Computed values

- orthorhombic aluminum orthoniobate [Cmc21, no. 36]: DFT (LDA) (remark: doubtful: it includes the strain energy of another functional's geometry) formation energy per atom -3.10 eV/atom
- (10-10) 3R-CuRhO2 surface, 3.5 Å thin film: DFT-PBE E_vac − E_F 5.36 eV
- trigonal Pt3SSe5 [P31m, no. 157], two-dimensional crystal, 3L: DFT-r2SCAN (remark: doubtful) electron affinity χ 5.06 eV
- WMoO6 [P4cc], V substituting for W, 1 in 4: DFT-PBEsol cell length a 5.249 Å, cell parameter along the c axis 7.964 Å, average distance from the dopant site to its 5 nearest neighbors 1.829 Å, atomic volume change ΔΩ/Ω_0 1.823 %
- C14 ScRu2: DFT-PBEsol density of states within about 0.4 eV of the Fermi energy 1.023 states/eV per atom
- monoclinic BiSb3Se4Te2 [Pm, no. 6]: HSE06@PBE computed energy band gap 0.61 eV
- orthorhombic Sc3Ta3AlGaN2 [Amm2, no. 38]: PET-OMAD-S (machine-learned potential) average volume per atom 15.2 Å^3/atom
- (110) tetragonal chromium disulfide surface [I-42d, no. 122], 9.0 Å thin film: DFT-PBE density of states within about 0.2 eV of the Fermi energy 0.362 states/eV per atom, spin polarization near E_F 96.90 %, largest single-site spin moment (m_max) 2.789 μ_B
- Hf3SSe5 [R3], sheet, 1 layer: DFT (LDA) ionisation energy 5.87 eV
- tetragonal Al3PAs2 [I-4m2, no. 119], neutral Al monovacancy (next to 4 As), supercell of 30 atoms: DFT-PBEsol net spin magnetisation per cell 1.045 μ_B, largest single-site spin moment (m_max) 0.080 μ_B
- orthorhombic HfTa3Se3O5 [Pmm2, no. 25]: DFT-r2SCAN (remark: doubtful: it includes the strain energy of another functional's geometry) ΔE_mix vs. Pmmm HfTa3O8 and Pmmm HfTa3Se8 101.8 meV per atom
- Hf3Nb2Ga3 [P63/mcm]: DFT-PBE density of states within about 0.4 eV of the Fermi energy 0.537 states/eV per atom